Ba<sub>2</sub>CuO<sub>3</sub> (space group Cmcm) | an independent-particle absorption spectrum (r2SCAN+U) | maximum theoretical power conversion efficiency (PCE) of a solar absorber layer 100 nm thick 26.1 %
Sr<sub>4</sub>AlNbO<sub>8</sub> (space group P2<sub>1</sub>/c) | r2SCAN+rVV10 | mass density 4.93 g/cm³ | ΔE vs. competing phases 18 meV atom⁻¹ | cohesive energy E<sub>c</sub> 6.19 eV per atom
calcium peroxide (space group I4/mmm) | DFT (r2SCAN) | net magnetic moment μ 0.0 Bohr magnetons per atom
BeGeSb<sub>2</sub> (space group I-42d) | Boltzmann equation in r2SCAN+rVV10 | coherence fraction κ<sub>C</sub>/(κ<sub>P</sub> + κ<sub>C</sub>) at 300 K from r2SCAN BTE calculations 0.25 % | highest-to-lowest directional ratio of lattice thermal conductivity κ<sub>l</sub> at 300 K obtained by solving the BTE with r2SCAN force constants 1.06 | κ<sub>lat</sub> along the lowest-conductivity axis (T = 300 K, BTE, r²SCAN) 35.83 W/mK | mean phonon Γ/ω at 300 K (r2SCAN BTE) 0.36 % | directionally averaged lattice thermal conductivity κ<sub>L</sub> at 300 K from the r2SCAN phonon BTE 37.37 W/mK